Simulation summary

| Compound | Space group | Method | Remark | E_mix (ref. PdTe2 and PdSe2, both Pa-3) [meV/atom] |
|---|---|---|---|---|
| PdTeSe | P213 | DFT-PBE | doubtful: it includes the strain energy of another functional's geometry | 6.903 |